First-principles data

Crystal & Case & Method & Remark & Result \\
\hline
the gas-phase dissociative electron attachment e⁻ + SeCl(NEt2) → SeCl⁻ + NEt2 & - & ωB97M-V//ωB97X-D3(BJ) & not checked against measurements & reaction threshold energy from thermochemistry at 0 K -0.12 eV \\
bare Rh(111) & band of the antisymmetric Rh-O stretch of O bonded to three Rh (2 modes per cell) at the reacting site after the step OMe* → O* + CH3* (earlier: OMe is adsorbed alone), 1.0 nm² cell & rev-vdW-DF2 & such values missed their lab check in r2SCAN+rVV10; the product may have lower forms & intensity-weighted mean harmonic frequency 366 cm^-1 \\
MgZnO2 (Pmc21) with Sn on 3.12% of the Mg sites (6.6×10²⁰ cm⁻³) & ordered alloy, periodic array of neutral dopants, at the undoped r2SCAN lattice, no spin-orbit coupling & TASK on r2SCAN geometries & not checked against measurements & VBM energy of the doped crystal relative to the pristine VBM, after alignment at the host cores -0.003 eV; unfolded spectral weight of the valence band maximum 95 %; Sn contribution to the valence band maximum 0.0 %; E_C(doped) − E_C(undoped) with the host cores aligned 0.198 eV; remaining spectral weight at the bottom of the conduction band 86 %; tin character of the conduction band edge 4.4 % \\
monoclinic hafnium oxide & Ba–H defect pair (Ba_Hf–H_i), energetically preferred configuration in each charge state & HSE & not checked against measurements & E_f(strained) − E_f(unstrained) for q = -1 at E_F = E_VBM, hydrostatic ΔV/V_0 = -1.5% 377 meV; E_f(strained) − E_f(unstrained) for q = -1 at E_F = E_VBM, hydrostatic ΔV/V_0 = +1.5% -418 meV; E_form(ε_biax = +2%) − E_form(ε_biax = 0), (001) plane, q = -1, E_F = E_V -868 meV; ΔE_f (q = -1, E_F = E_VBM) at -1% strain under uniaxial stress along [100] 163 meV; ΔE_f (q = -1, E_F = E_VBM) at +1% strain under uniaxial stress along [100] -181 meV \\
α-cristobalite SiO2(101) slab with 4.9 single Si–OH groups per square nanometer of surface & reaction Al-O-H* + SiH(NMe2)3 → Al-O-SiH(NMe2)2* + HNMe2 (next cycle's ligand exchange; following O-H* + AlMe3 → O-AlMe2* + CH4 and then O-AlMe2* + H2O → O-AlMe(OH)* + CH4 and then O-AlMe(OH)* + H2O → O-Al(OH)2* + CH4; the grafted Al is bonded to one O and one OH of the surface), 1.63 nm² surface cell & r2SCAN+rVV10 & the saddle covers only part of the step; the starting surface has a lower form & ΔE_ZPE for the forward barrier from the adsorbed state 0.01 eV; ΔZPE‡ relative to the separated reactants 0.01 eV \\
hexagonal gallium nitride & Cd–Zn defect pair (Cd_Ga–Zn_Ga), charge 0, spin 1, about C1 symmetry, nucleus: Ga with 4 N at 1.90 to 1.95 Å, 3.36 Å from the atom with the most spin & PBEsol on HSE06 geometries & - & ⁶⁹Ga quadrupole coupling constant 11.7 MHz; local spin population from Voronoi analysis 0.001 electrons \\
hydroxylated (001) surface of anatase TiO2 with 4.7 terminal OH groups per nm² & Al atom (in C2H6Al; bonded to 2 C, and to 2 O of the surface) of the adsorbed product of the step O-H* + AlMe3 → O-AlMe2* + CH4, adsorption density 0.78 nm⁻² & PBEsol ΔSCF on r2SCAN+rVV10 geometries & its lab check passed, but had no case like this; the real surface's full reconstruction is left out; its calibration, in a metal, may not carry over; the product may have lower forms & Al 2p3/2 core-level binding energy (CLBE, from the surface's pre-adsorption vacuum level, aligned to one measured peak) 78.01 eV \\
theta-alumina & substitutional Hf on the Al site (Hf_Al), on Al bonded to 6 O at 1.93 Å on average, magnetization 0 μB per cell at charge +1 and 1 μB per cell at charge 0 & r²SCAN & - & mass-weighted displacement ΔQ between charge states +1 and 0 2.95 amu^½ Å; largest atomic displacement between the +1 and 0 charge states 0.17 Å \\
bulk Si (Fd-3m) containing Pb_Si defects at a site fraction of 0.781% (3.9×10²⁰ cm⁻³) & periodic dopants in charge state q = 0, undoped lattice parameters from r2SCAN, w/o SOC & HSE06 on r2SCAN geometries & this method missed its lab check & calculated bandgap shift upon doping, measured between the host-like band edges -0.046 eV \\
SiH3Cl* → SiH2Cl* + H* over Si-terminated NbSi2(10-12) in the presence of 7.8 CH3 per nm² & 1.53 nm² surface supercell & harmonic transition-state theory on rev-vdW-DF2 & this method missed its lab check on clean surfaces' barriers; the surface itself rearranges; the layer rearranges into a higher form than its reference, and a lower one may exist; may include a further rebuilding of the surface & 200 °C forward rate constant, log10(k/s⁻¹) 13.0; 300 °C forward rate constant, log10(k/s⁻¹) 13.0; 400 °C forward rate constant, log10(k/s⁻¹) 13.1; log10 of the reverse rate constant in s⁻¹ at 300 °C, per site at unit coverages 8.3 \\
the reaction SiH3CH3* → CH3* + SiH3* on Si-terminated tetragonal WSi2(112) precovered with 14.5 Si per nm² & 1.24 nm² cell & RPBE//rev-vdW-DF2 & not checked against measurements; the surface itself rearranges; the layer rearranges into a lower form than its reference; an adsorbed state may be short-lived; the search may have missed a lower arrangement of the layer & ΔE of reaction with adsorbates at infinite separation -1.29 eV \\
a-AlN & reaction Al-N + CH3OH → Al-OCH3 + H-N of one molecule with one Al-N bond, molecule-free reference at a typical 1.92 Å bond, attacked Al 4-fold coordinated by N, leaving N bound to 4 Al at 102°, 106° and 124° to the bond & r2SCAN+rVV10 & a learned potential made the glass & Bader atomic charge Q of the attacked aluminum centre 2.40 e; QTAIM charge of the leaving N atom -2.39 e \\
SiO2/Si(001) stack (structure 3) & Si atom (bonded to 3 Si at 2.35 to 2.46 Å; 2.4 Å from the defect's centre; 2.5 Å into the Si from the interface) at a Si vacancy with added 2 H (charge 0; 3.4 Å into the Si from the interface) in a stack & r2SCAN ΔSCF on HSE06 geometries & atoms' shifts narrowly missed their lab check; one small model of the interface; the frozen core made Si's shifts 12% too large in test molecules & E_B(Si 2p, with defect) − E_B(Si 2p, same atom without defect) 0.07 eV \\
bare InAs film surface, (110) orientation & reaction N2H4 → NHNH2* + H* (dissociative adsorption), surface cell area 1.57 nm² & r2SCAN+rVV10 & - & zero-point correction to E_a from the adsorbed state -0.20 eV; zero-point correction to E_TS, with the separated reactants as the zero of energy -0.12 eV; ΔE_ZPE of adsorption, prior to reaction 0.07 eV; zero-point energy correction to the reaction energy from the separated reactants to the product -0.10 eV \\
ferroelectric o-phase (Pca21) ZrO2 (001) layer between two grounded Mo (110) contacts & 8 cation planes thick, bcc Mo strained to fit the film, abrupt single-domain model, polarization counted from cubic fluorite, with 1 O removed for each outermost cation at its top interface, polarized away from the top interface, planes counted from the interface that the polarization points away from & r2SCAN+rVV10 & not checked against measurements & layer-averaged cation Bader charge (cation layer 7) 2.67 e; layer-averaged cation Bader charge (cation layer 8) 2.24 e \\
otherwise clean AlSb(110) & reaction H2(g) + CH3* → H* + CH4(g) (exchange with a surface group; the molecule's H atom bonds to the surface group's C atom, and the rest of the molecule stays on the surface) at a surface Al atom, a neighbouring Sb bears H, 1.61 nm² cell & transition-state theory on rev-vdW-DF2//r2SCAN+rVV10 & not checked against measurements & log10(rate/s⁻¹) per free site from the gas at 1 Torr, 400 °C -5.8; log10(rate/s⁻¹) per free site from the gas at 1 Torr, 550 °C -4.2; log10(rate/s⁻¹) per free site from the gas at 1 Torr, 700 °C -3.0 \\